Calculated properties

| Crystal | Symmetry | Case | Method | Calculated band gap [eV] | experiment |
|---|---|---|---|---|---|
| TaNbGa | No. 107 | - | PBEsol+DMFT | 0.00 | - |
| rutile NbO2 | - | - | sX-LDA | 0.00 | NbO2 (I41/a): band gap = 0.88 eV |
| LuScSe4 | No. 99 | superlattice with a 1 + 1 repeat | DFT-HSE06 | 0.00 | - |
| NbPt2 | No. 71 | - | DFT-HSE06 | 0.00 | - |
| Ti2Co2Ni2GaAl | P-4m2 | - | DFT-r2SCAN | 0.00 | - |
| TaNbS | No. 11 | superlattice with a 2 + 2 repeat | HSE06+D3(BJ) | 0.00 | - |
| TiCoSi | No. 62 | - | DFT-HSE06 | 0.00 | - |
| Zr2PdAuGa2 | No. 164 | superlattice with a 2 + 2 repeat | DFT-HSE06 | 0.00 | - |